First-principles data

r2SCAN+U gives the (10-2) facet of monoclinic SrAg2MnV2O8 (C2/c) (terminated by O over O, O and V, from the bulk band edges) a CBM depth below vacuum of 3.9 eV.